We ran DFT-HSE06 on Cl on O's site in cubic Y2O3 in Ia-3 (charge -1, spin 1, about C1 symmetry, nucleus: Cl with 4 Y at 2.54 to 2.75 Å and 2 O at 2.90 Å, part of the defect, 2.66 Å from the atom with the most spin) (remark: the isotropic part lacks core polarization; in a test radical the isotropic part was over 25% off the all-electron value) and found that its isotropic ³⁵Cl hyperfine coupling a is 6.26 MHz and its axial ³⁵Cl hyperfine coupling b (A∥ = a + 2b) is 0.36 MHz. We ran PBEsol on HSE06 geometries on a chlorine–niobium defect pair (Cl$_{O}$–Nb$_{Zr}$) in monoclinic ZrO$_{2}$ in P2$_{1}$/c (charge +1, spin 1/2, on the O site with 3 Zr at a mean 2.09 Å, about C1 symmetry, nucleus: Cl with 1 Nb at 2.37 Å, 2 Zr at 2.45 to 2.62 Å and 3 O at 2.63 to 2.70 Å, part of the defect, 2.37 Å from the atom with the most spin) (remark: the isotropic part lacks core polarization; in a test radical the isotropic part was over 25% off the all-electron value) and found that its isotropic ³⁵Cl hyperfine coupling a is -4.42 MHz and its axial ³⁵Cl hyperfine coupling b (A∥ = a + 2b) is 1.60 MHz. When a carbon–chlorine defect pair (C$_{O}$–Cl$_{O}$) in α-Al$_{2}$O$_{3}$ (charge 0, spin 1/2, about C1 symmetry, nucleus: Cl with 4 Al at 2.15 to 2.28 Å, part of the defect, 2.62 Å from the atom with the most spin) is calculated with r2SCAN on HSE06 geometries (remark: the isotropic part lacks core polarization; in a test radical the isotropic part was over 25% off the all-electron value), the isotropic ³⁵Cl hyperfine coupling a is 60.7 MHz and the axial ³⁵Cl hyperfine coupling b (A∥ = a + 2b) is 7.08 MHz.